DFT results

compound	case	functional	remark	⁹¹Zr isotropic hyperfine coupling constant [MHz]
monoclinic ZrO₂	C interstitial defect, charge +1, spin 1/2, about C1 symmetry, nucleus: Zr with 7 O at 2.07 to 2.37 Å and 1 C at 2.34 Å, 2.34 Å from the atom with the most spin	HSE06	this charge is never the stable one; the isotropic part is numerically unsure by about 3 MHz; the isotropic part lacks core polarization	9.89